Compound; Symmetry; System; Functional; Remark; Electron effective mass m* [m_e]
Ag2HgSnSe3Te; Cm; -; DFT-HSE06; -; 0.06
Cd₅Mg₂S₆Se; R3m; -; AK13; -; 0.35
scheelite CaWO₄; -; (100) plane strained biaxially by +3%; LMBJ; -; 4.50
Cs₃BiAs₆Se₁₂; P-3; -; DFT-HSE06; -; 0.38
LaScAl₂O₆; Imm2; (001) plane strained biaxially by +0.8%; vdW-DF; -; 1.76
RbAlS₂; Ama2; -; DFT-r2SCAN; -; 0.39
tetragonal urea (CH₄N₂O); -; 1 GPa; GLLB-SC; -; 2.67
C₆Al₂Cl₁₀N₂S₄; P-1; 6 GPa; r2SCAN+rVV10; -; 1.40
γ-SeO₂; -; +1.8% [001]/[100] shear strain; r2SCAN+D3(BJ); doubtful: the differences between the cells may be largely numerical noise or rounding; 0.88
CBrAs; R3m; (0001) in-plane biaxial strain of -1.5%, no out-of-plane cell relaxation; HSE06+D3; -; 1.13
C₈H₁₄O₄; P1; -; r2SCAN+D3(BJ); doubtful; 6.42
Cs₂KInCl₄; Cm; -; DFT-r2SCAN; -; 1.04